Task: estimate the r2SCAN+rVV10 result for the band of the antisymmetric N-H stretch of hydrogen-bonded NH2 bonded to Si (one mode per cell) at the reacting site before the step N-MoF5* + NH3 → N-MoF4(NH2)* + HF (earlier: MoF6 binds at N-H and loses F as HF; one surface proton had also moved) on β-Si3N4(0001) functionalized with NH2 at 6.0/nm² and NH at 6.0/nm² (cell area 1.5 nm²).
Answer: H···F/N hydrogen-bond distance 2.36 angstrom